First-principles data

- IrSi (iridium monosilicide) in Pnma, #62, one Cl atom captured by the Ir monovacancy: PBEsol on rescaled r2SCAN geometries (remark: not checked against measurements; the small cell strains the interstitial, raising its energy) log₁₀ c$_v$ for 50% Cl trapping at 100 °C (c$_v$ in vacancies per host atom) -44.9, log₁₀ c$_v$ for 50% Cl trapping at 400 °C (c$_v$ in vacancies per host atom) -24.9, log₁₀ c$_v$ for 50% Cl trapping at 800 °C (c$_v$ in vacancies per host atom) -15.6